Computed values

With GGA-PBEsol, we obtain for a (11-20) slab of rhombohedral SnZrBr6 in R-3 (13.6 Å film) (remark: doubtful: the cells may differ in a second way, such as a distortion that only some of them made, so their differences needn't come from the stated change) an electron affinity of 4.49 eV.
Calculations on a (11-20) slab of trigonal ordered In0.5Al0.5As0.25Sb0.75 in P3m1 (11.0 Å film) with r²SCAN yield an electron affinity of 3.86 eV.
Calculations on a (001) slab of cubic PbF3 in Fm-3m (4.5 Å film) with HSE yield an electron affinity of 4.73 eV.
Calculations on a (010) slab of monoclinic ordered Cd0.4Zn0.6S in Cm (5.8 Å film) with WC yield an electron affinity of 3.90 eV.
Calculations on a (11-20) slab of rhombohedral ordered In0.2Al0.8P0.6Sb0.4 in R3m (4.1 Å film) with HSE yield an electron affinity of 3.47 eV.
With HSE, we obtain for the (110) surface of SrCO3 in Ama2 (10.7 Å film) an electron affinity of 1.07 eV.
Calculations on the (001) surface of Bi2SO6 in C2/c (7.8 Å film) with GGA-PBEsol yield an electron affinity of 2.83 eV.
Calculations on a (010) slab of monoclinic LiPoO2Br in P21/m (4.1 Å film) with r²SCAN+rVV10 yield an electron affinity of 3.73 eV.
Calculations on a (110) slab of double perovskite NaBa2O6I (5.9 Å film) with HSE yield an electron affinity of 2.48 eV.
With HSE, we obtain for a (100) slab of tetragonal RbKMgH4 in I4mm (10.1 Å film) an electron affinity of 0.82 eV.
With LDA, we obtain for a slab model of the (11-20) surface of K2CuCoH6 (about 11 Å thick (on the ordered crystal's own axes)) an electron affinity of 2.26 eV.
Calculations on a freestanding sheet of monoclinic BiIn2Sb3Te9 in Cm (2 layers) with rVV10 yield an electron affinity of 5.08 eV.
With HISS, we obtain for a (10-10) slab of rhombohedral KBiTe2 in R-3m (7.8 Å film) an electron affinity of 4.23 eV.
Calculations on a freestanding sheet of monoclinic HfZrVS6 in Cm (2 layers) with HSE06+D3(BJ) (remark: doubtful) yield an electron affinity of 5.78 eV.
Calculations on a slab model of the (110) surface of Ba2AuSb (about 12 Å thick (on the ordered crystal's own axes), with Bi for the outermost Sb) with sX-LDA yield an electron affinity of 2.75 eV.
Calculations on a freestanding sheet of monoclinic BiInTe3 in P21/m (2 layers) with r²SCAN+D3(BJ) yield an electron affinity of 4.62 eV.
With HSE, we obtain for a (110) slab of monoclinic ScMoO4F in C2/m (10.5 Å film) an electron affinity of 4.58 eV.
Calculations on the (010) surface of ThZrTiO6 in Cm (3.9 Å film) with r²SCAN yield an electron affinity of 2.78 eV.
Calculations on the (11-20) surface of In2Ga2AsSb3 in P3m1 (11.0 Å film) with GGA-PBEsol yield an electron affinity of 4.06 eV.
With GGA-PBEsol, we obtain for a (110) slab of tetragonal ordered Cs0.2Rb0.8Br in I4/mmm (6.9 Å film) an electron affinity of 1.47 eV.
With HSE12s, we obtain for a (010) slab of monoclinic KHfO3 in C2/c (11.4 Å film) an electron affinity of 1.91 eV.
Calculations on a freestanding sheet of monoclinic ordered W0.4Mo0.6S1.2Se0.8 in Cm (2 layers) with EV93 yield an electron affinity of 3.57 eV.
Calculations on a (0001) slab of hexagonal neptunium trichloride in P63/m (6.3 Å film) with r²SCAN yield an electron affinity of 3.31 eV.
With HISS, we obtain for a (311) slab of fluorite calcium fluoride (6.5 Å film) an electron affinity of 1.39 eV.